{"compound": "TaNBr3* → TaNBr2* + Br* on the N-terminated ε-TaN(10-11) surface", "method": "RPBE//rev-vdW-DF2", "remark": "this method puts whole depositions too far uphill", "surface reaction energy ΔE, each adsorbate in its own cell [eV]": -0.63}
{"compound": "reaction (Cp)* → CHCHCHCHCH* on Rh(111) precovered with 3.0 I per nm²", "system": "A = 1.01 nm²", "method": "optB88-vdW//rev-vdW-DF2", "remark": "not checked against measurements", "surface reaction energy ΔE, each adsorbate in its own cell [eV]": 0.58}
{"compound": "reaction MoH2Cp2* + H* → MoH2(Cp)* + CpH* on Mo(321)", "method": "harmonic transition-state theory on r2SCAN+rVV10//rev-vdW-DF2", "remark": "the same calculation in rev-vdW-DF2 missed its lab check on barriers; only an estimate, as no saddle converged", "log₁₀(k1/s⁻¹), forward step, per site with θ = 1 for each adsorbed reactant, T = 200 °C": -6.6, "log₁₀(k1/s⁻¹), forward step, per site with θ = 1 for each adsorbed reactant, T = 300 °C": -3.3, "log₁₀(k1/s⁻¹), forward step, per site with θ = 1 for each adsorbed reactant, T = 400 °C": -1.0, "log10 of the reverse reaction rate per site in s⁻¹ at unit coverages and 300 °C": -8.0}
{"compound": "ditantalum carbide (Ta2C)", "space_group": "No. 164", "system": "vacancy-mediated migration of Al, substitutional on the Ta site, paired with V_Ta", "method": "optB86b-vdW on r2SCAN geometries", "remark": "the same calculation in r2SCAN missed its lab check", "extrinsic diffusion activation energy (fixed vacancy concentration) [eV]": 2.71}
{"compound": "native cobalt oxide, modelled as wurtzite CoO(0001) with 5.7 bridging OH/nm²", "system": "reaction C2H3O2* + H2 → AcOH + H* at a full inhibitor layer of acetic acid (bound by AcOH + OH* → C2H3O2* + H2O; 5.7 per nm²), supercell area 1.40 nm², p_gas = 10 Pa", "method": "transition-state theory on HSE06-D3(BJ)//r2SCAN+rVV10", "remark": "r2SCAN+rVV10 missed its lab check on layers' densities and losses; a higher saddle may lie on the way; the saddle may be that of another motion; the top comes before the co-reactant splits", "Arrhenius Ea of the reaction from the adsorbed state at 250 °C [eV]": 0.97, "common logarithm of the forward reaction rate coefficient (per second, from the adsorbed state) at 250 °C": 2.6, "log10 of the rate constant of the reverse reaction in s⁻¹ at 250 °C": 10.4, "log10 of the reactive sticking coefficient at 250 °C": -17.3}
{"compound": "diamond cubic Si", "space_group": "Fd-3m", "system": "As on Si's site next to interstitial F, charge +1, spin 1/2, about Cs symmetry, nucleus: F with 2 Si at 1.73 to 1.84 Å, part of the defect, 1.84 Å from the atom with the most spin", "method": "r2SCAN on HSE06 geometries", "remark": "this charge is never the stable one; probably depends on the cell's size", "net unpaired spin inside the atomic Voronoi polyhedron [electrons]": 0.022}
{"compound": "non-crystalline HfO2 with 6.7 surface OH groups per square nanometer", "system": "tetrakis(dimethylamido)hafnium adsorbed on a full inhibitor layer of acetylacetone (enol) (bound by Hacac + OH* → C5H7O2* + H2O; 3.3 per nm²), less one molecule per cell,, supercell area of 1.19 nm²", "method": "ωB97M-V//r2SCAN+rVV10", "remark": "not checked against measurements; one patch of a glass that a learned potential made", "E_ads of the molecule (negative = bound) [eV]": -0.86}
{"compound": "a-SiOC (9 at.% C, H-free, Si42C10O64 supercell)", "system": "one H2O molecule, most stable site in a single supercell, center 2.67 Å from the nearest unperturbed host atom, shortest guest–host distance d(H–O) = 1.94 Å, static", "method": "r2SCAN+rVV10", "remark": "the glass is a bond-switching model; for the intact gas, which may also react with the glass", "QTAIM charge of the molecule [e]": 0.00, "maximum intramolecular bond length d_max [Å]": 0.972, "max. atomic displ. (host atoms) [Å]": 0.17, "host strain energy [eV]": 0.11}
{"compound": "isolated neutral Ni–I atom pair", "system": "head-on impact, CM-frame energies, lowest electronic state obtained", "method": "scalar-relativistic Hartree-Fock", "remark": "not checked against measurements", "r_min(E = 1 eV) [Å]": 2.016, "r_min(E = 3 eV) [Å]": 1.878, "r_min(E = 10 eV) [Å]": 1.638, "r_min(E = 30 eV) [Å]": 1.388, "r_min(E = 100 eV) [Å]": 1.105, "r_min(E = 300 eV) [Å]": 0.874}
{"compound": "non-crystalline InGaZnO4 with 6.9 surface OH per nm²", "system": "reaction O-WF5* + H2O → O-WF4(OH)* + HF (co-reactant's ligand exchange; following O-H* + WF6 → O-WF5* + HF; the grafted W is bonded to one O and one OH of the surface), surface supercell of 1.16 nm²", "method": "rev-vdW-DF2//r2SCAN+rVV10", "remark": "r2SCAN+rVV10 missed its lab check on barriers; one patch of a glass that a learned potential made", "Ea (relative to the adsorbed state) [eV]": 1.03, "relative energy of the transition state (zero = separated reactants) [eV]": 0.20, "reverse reaction barrier relative to the adsorbed product state [eV]": 0.60}
{"compound": "the reaction SiH3* → SiH2* + H* on Si-terminated C49-TiSi2(021) (axes a < c < b)", "method": "harmonic transition-state theory on rev-vdW-DF2", "remark": "this method missed its lab check on barriers", "decadic logarithm of the forward rate coefficient in s⁻¹ at 200 °C": 7.9, "decadic logarithm of the forward rate coefficient in s⁻¹ at 300 °C": 8.8, "decadic logarithm of the forward rate coefficient in s⁻¹ at 400 °C": 9.4, "log10 of the reverse reaction rate per site in s⁻¹ at unit coverages and 300 °C": 8.4}
{"compound": "NiCp2 adsorbed on α-cristobalite SiO2(101) with 2.4 OSiMe3 and 2.4 OH per nm²", "system": "undissociated, 0.61 molecules/nm²", "method": "ωB97M-V//r2SCAN+rVV10", "remark": "not checked against measurements; one of several forms of this termination; at best metastable, as a reacted form is lower in r2SCAN+rVV10", "adsorption energy, defined as E(adsorbate/surface) − E(surface) − E(free adsorbate) [eV]": -0.53}
{"compound": "a free-standing (011) film of 7 cation layers cut from monoclinic (P21/c) Hf0.5Zr0.5O2", "system": "Hf and Zr in alternate planes, bare", "method": "r2SCAN+rVV10", "remark": "not checked against measurements", "average bond length of 2-fold coordinated O at the surface with the higher vacuum level [Å]": 2.00, "average Bader charge of O bonded to 2 cations at the surface with the higher vacuum level [e]": -1.25, "average bond length of 3-fold coordinated O at the surface with the higher vacuum level [Å]": 2.19, "average Bader charge of O bonded to 3 cations at the surface with the higher vacuum level [e]": -1.33}
{"compound": "aqueous MoO2(OH)-OMoO2OH + H3PO4 reaction (Mo–O cleavage, MoO3 cluster model)", "system": "3 added explicit waters, c(etchant) = 1 mol/L, via initial addition of the new group to the metal", "method": "r2SCAN-D4/SMD//B3LYP-D4", "remark": "this method missed its lab check; the change with temperature is unreliable; the metal has fewer neighbors than in many solids, so may react far more easily than its film; the metal may hold too few waters; ωB97M-V's barriers on metals are below measured ones; forms with a further bridge, which can be much lower, were left out", "log10 of the reaction rate per bond in 1/s from the Eyring equation at 80 °C with 1 M etchant": 9.2, "log10 of the reaction rate per bond in 1/s from the Eyring equation at 160 °C with 1 M etchant": 8.3}
{"compound": "the Σ25 (430)[001] symmetric tilt grain boundary in CsCl-type NiAl", "method": "RPBE", "remark": "not checked against measurements; may depend on the cell's size", "grain-boundary energy, γGB [J m⁻²]": 0.874}
{"compound": "H interstitial in amorphous Ga-Zn-O (Ga:Zn = 1:2)", "system": "156-atom model no. 7", "method": "hybrid DFT (HSE06)", "remark": "a learned potential made the glass; the activation energy is too high, to judge by measurements", "Em (long-range, from the deepest site), q = +1 [eV]": 1.42}
{"compound": "tetragonal (P42/nmc) Hf0.5Zr0.5O2 co-doped with La on 6.25% and Ti on 3.12% of the cation sites, with compensating vacancies on 1.56% of the O sites", "system": "fully relaxed, single Zr15Hf14La2TiO63 SQS", "method": "r2SCAN+rVV10", "remark": "not checked against measurements", "computed E_gap (counting any defect levels) [eV]": 3.89}
{"compound": "Ru(CO)2 adspecies on the Al termination of RuAl(100)", "method": "optB88-vdW//rev-vdW-DF2", "remark": "the same calculation in rev-vdW-DF2 missed its lab check", "formation energy w.r.t. Ru(s) + CH4(g) + H2O(g) + H2(g) [eV]": 2.16}
{"compound": "otherwise clean (10-10)-oriented GaN surface", "system": "reaction SiH3* + H* → SiH2* + H2(g) (elimination from an adsorbed fragment; the group's H leaves with the other site's H) at two bonded surface atoms (Ga-H and N-SiH3), surface supercell of 1.32 nm²", "method": "r2SCAN+rVV10", "remark": "not checked against measurements", "activation energy Ea [eV]": 2.16, "reverse reaction barrier relative to the adsorbed product state [eV]": 0.05, "overall reaction barrier, maximum energy rise from any state to a subsequent state, including product desorption [eV]": 2.38}
{"compound": "thermal ALD of Ni2Si on Ni-terminated δ-Ni2Si(100) (axes b < a < c) from Ni(PF3)4, then SiCl4, then H2", "system": "doses: 10 Pa for 2 s then 100 Pa for 10 s then 100 Pa for 10 s, with 5 s purges", "method": "a mean-field microkinetic model on optB88-vdW//rev-vdW-DF2 (worse than guessing on published processes)", "remark": "this model missed its lab check; growth from the precursor alone may be false; unlimited, CVD-like growth from an endless supply of gas, off the film's composition; not yet steady", "net GPC (Ni, 200 °C) [atoms/nm²]": 0.47, "net GPC (Si, 200 °C) [atoms/nm²]": 0.44, "net GPC (Ni, 300 °C) [atoms/nm²]": 0.49, "net GPC (Si, 300 °C) [atoms/nm²]": 0.49}
{"compound": "F atom loss from gaseous SF2Cl to form SFCl", "method": "r2SCAN-D4//ωB97X-D3(BJ)", "remark": "not checked against measurements", "bond dissociation energy at 0 K [eV]": 2.53}
{"compound": "NH2/H-terminated AlN(10-10) (one NH2 on each surface Al, one H on each surface N)", "system": "band of the rock of NH2 bonded to Al (3 modes per cell) at the reacting site after the step N-H* + MoO2Cl2 → N-MoO2Cl* + HCl, simulation cell of 0.9 nm²", "method": "DFT-PBEsol", "remark": "not checked against measurements; the product may have lower forms; less sure, as it couples to atoms that were held; rough, from few k-points", "sum of the two in-plane components of the infrared intensity per cell [km/mol]": 280}
{"compound": "wurtzite zinc monoxide", "space_group": "No. 186", "system": "O vacancy adjacent to an O vacancy, spin magnetic moments of 1 and 0 μB in charge states +1 and 0, respectively", "method": "DFT (r2SCAN)", "remark": "one charge is never the lowest (negative U); the pair isn't bound at some charges; this method missed its lab check", "E(+/0) - E_VBM [eV]": 0.59, "E_CBM - E(+/0) [eV]": 0.67}
{"compound": "gas-phase ion-pair formation e⁻ + ZnEt(NHtBu) → Zn(NHtBu)⁻ + C2H5⁺ + e⁻", "method": "B2GP-PLYP-D3(BJ)//ωB97X-D3(BJ)", "remark": "not checked against measurements", "thermochemical threshold Eth(0 K) [eV]": 9.78}